Computed values

At the DFT-PBEsol level, a (100) thin film of BeTl$_2$SiTe$_4$ (roughly 8 angstroms thick, using the ordered phase's crystallographic axes, outermost tellurium atoms replaced by selenium) shows an avg. NN distance r$_{NN}$ of 2.583 Å, a thickness d from the bottommost to the topmost atom of 6.389 Å and a distance from a substituted site to the nearest host atom in the film of 2.252 Å.
At the DFT (r2SCAN) level, the (110) surface plane of Ta$_2$AuAl in P4mm (slab thickness = 8.0 Å) shows an avg. NN distance r$_{NN}$ of 2.731 Å, a distance between the top and bottom atomic planes of the slab of 6.281 Å and a shortest interatomic distance d$_{min}$ of 2.676 Å.
According to DFT-PBEsol, a (100) thin film of SrScP (roughly 10 angstroms thick, using the ordered phase's crystallographic axes, outermost scandium atoms replaced by yttrium) has an avg. NN distance r$_{NN}$ of 2.799 Å, a thickness d from the bottommost to the topmost atom of 9.250 Å and a distance from a substituted site to the nearest host atom in the film of 2.680 Å.
According to DFT (r2SCAN), the (001) surface plane of Au$_5$Ag$_2$In$_3$ in C2/c (slab thickness = 5.2 Å) (remark: doubtful: the cells may differ in a second way, such as a distortion that only some of them made, so their differences needn't come from the stated change) has an avg. NN distance r$_{NN}$ of 2.729 Å and a shortest interatomic distance d$_{min}$ of 2.657 Å.
According to r2SCAN+D3(BJ), a 2D slab of ordered LaSe0.5S0.5Te2 in Amm2 (number of layers: 2) has an avg. NN distance r$_{NN}$ of 2.995 Å, a thickness d from the bottommost to the topmost atom of 21.68 Å and an average interlayer spacing of 12.71 Å.
At the DFT (r2SCAN) level, the (100) surface plane of Sc$_3$BiTe$_2$ in I4/mmm (slab thickness = 8.3 Å) shows an avg. NN distance r$_{NN}$ of 2.894 Å, a distance between the top and bottom atomic planes of the slab of 6.980 Å and a shortest interatomic distance d$_{min}$ of 2.808 Å.
At the DFT-PBEsol level, a (110) thin film of FeCoZn (t ≈ 10 Å, outermost Co atoms replaced with Ir) shows an avg. NN distance r$_{NN}$ of 2.409 Å, a thickness d from the bottommost to the topmost atom of 8.896 Å and a distance from a substituted site to the nearest host atom in the film of 2.433 Å.
According to DFT (r2SCAN), the (10-11) surface of V2Mo3 in R-3m (3.6 Å film) has an avg. NN distance r$_{NN}$ of 2.344 Å, a distance between the top and bottom atomic planes of the slab of 2.354 Å and a shortest interatomic distance d$_{min}$ of 2.291 Å.